Calculated properties

According to DD-RSH-CAM with spin-orbit coupling, Rb2ZnTiO4 [I-4] has a calculated E_gap of 7.26 eV. At the r2SCAN+rVV10 level, CsLuI3 [P63/mmc] shows a calculated E_gap of 0.00 eV. At the DFT-r2SCAN level, YGe [Pnma] shows a calculated E_gap of 0.00 eV. Measurements on YGe (Cmcm) find a band gap of 0 eV (metallic, no gap). According to DFT-PBEsol, Sc4GeSi3 [Pmm2] has a calculated E_gap of 0.00 eV. At the DFT-HSE06 level, Pb2SnBr6 [C2/m] shows a calculated E_gap of 2.49 eV. According to DFT-HSE06, CaFeAsH [P4/nmm] has a calculated E_gap of 0.79 eV. According to DFT-HSE06, Ba3GeSi2O9 [C2/c] has a calculated E_gap of 5.91 eV. At the DFT-r2SCAN level, Pd5AgSe [P4/mmm] shows a calculated E_gap of 0.00 eV. At the DFT-HSE06 level, Na2HgI4 [P-4m2] shows a calculated E_gap of 2.46 eV. At the DFT-HSE06 level, LiRhSe2 [R-3m] shows a calculated E_gap of 1.51 eV. At the DFT-HSE06 level, PbHg2F6 [P-3m1] shows a calculated E_gap of 2.66 eV. According to G0W0 with spin-orbit coupling, BaIn4I6 [I4/mmm] has a calculated E_gap of 2.76 eV. According to DFT-r2SCAN, LiPt2Ge [Fm-3m] has a calculated E_gap of 0.00 eV. According to DFT-HSE06, Hg2Sn3F14 [I4/m] has a calculated E_gap of 3.06 eV. At the DFT-HSE06 level, LiTaO2 [P63/mmc] shows a calculated E_gap of 2.68 eV. At the r2SCAN+rVV10 level, As4SeS4 [C2/c] shows a calculated E_gap of 1.55 eV.